According to RPBE on rescaled rev-vdW-DF2 geometries, As_Ta in ε-TaN(10-11) (N termination, site depth 0.6 Å) (As relaxes off the site) (remark: the same calculation in rev-vdW-DF2 missed its lab check on pure metals; metastable, as the impurity lies lower away from the site; reference state: metastable, as a structure with a displaced host atom lies lower) has a segregation energy (from the like site 3.7 Å deep, negative if this site is favored) of -4.12 eV.